clean Cu(110) surface, reaction [C6H5N]H* + Hf(NMe2)4 → [C6H5N]Hf(NMe2)3* + HNMe2 (Hf(NMe2)4 = tetrakis(dimethylamido)hafnium) at a full inhibitor layer of aniline (bound by aniline → C6H6N* + ½ H2; 3.7 per nm²), less one molecule per cell,, lateral cell area 1.08 nm², under 10 Pa of gas by transition-state theory on rev-vdW-DF2//r2SCAN+rVV10 (remark: not checked against measurements; with estimated vibrations) → log10 of the net rate per site in s⁻¹, ignoring competing reactions (150 °C) -2.6, log10 of the net rate per site in s⁻¹, ignoring competing reactions (250 °C) -3.2, log10 of the net rate per site in s⁻¹, ignoring competing reactions (350 °C) -3.5
clean W(110) surface, HfI4 adsorbed on a full inhibitor layer of aniline (bound by aniline → C6H6N* + ½ H2; 2.7 per nm²), less one molecule per cell,, lateral cell area 1.48 nm², under 10 Pa of gas by transition-state theory on optB88-vdW//r2SCAN+rVV10 (remark: not checked against measurements; with estimated vibrations) → log10 of the equilibrium fractional coverage by the intact molecule, ignoring reactions (250 °C) 0.0